{"formula": "reduced-density amorphous InGaZnO₄ (ρ = 4.75 g cm⁻³)", "case": "Zn atom (bonded to 4 O; 2.81 Å from the defect) at an O vacancy holding two H (charge +2; as one H on metal and a hydroxyl; the missing O was bonded to 1 Ga and 2 Zn; nearest metals Ga at 1.8 Å, Zn at 2.5 Å, Zn at 2.8 Å, In at 3.1 Å and Ga at 3.7 Å)", "xc": "LAK on r2SCAN geometries", "remark": "such values missed their lab check; a learned potential made the glass", "⁶⁷Zn quadrupole coupling constant (C_Q) [MHz]": 25.9}